Computed values

formula & space group & functional & N(E$_F$) [per eV per atom] \\
\hline
CrPd$_{14}$Cu & No. 123 & DFT-r2SCAN & 1.34 \\
Sc$_5$CP$_2$ & No. 55 & DFT-r2SCAN & 0.58 \\
Ni$_4$FeS$_4$ & No. 121 & DFT-r2SCAN & 0.60 \\
Mn2Pt9Cu & P4/mmm & DFT-r2SCAN & 0.82 \\
La4RuSn8 & Pmm2 & DFT-r2SCAN & 0.64 \\
NiGa2Te4 & P1 & r2SCAN+rVV10 & 0.099 \\
CaPd$_5$In$_2$ & No. 139 & DFT-r2SCAN & 0.36 \\
V2RhIr & P4/mmm & DFT-r2SCAN & 0.82 \\